- Pd4Fe (space group I4/m): DFT (r2SCAN) magnetization M 0.91 μ_B/atom
- Rh3Y2Si (space group P6_3/mmc), point defect Vac_{Rh}^×, 36-site supercell: DFT (r2SCAN) average outward relaxation of the first-neighbor shell around the defect 0.003 angstrom, maximum host-atom displacement Δr_max 0.158 angstrom